First-principles data

Formula, Theory, Remark, Thermodynamic energy threshold E_thr at 0 K [eV]
the gas-phase ion-pair formation e⁻ + AlMe2(OAc) → AlMe(OAc)⁺ + CH3⁻ + e⁻, r²SCAN-D4//ωB97X-D3(BJ), not checked against measurements, 9.63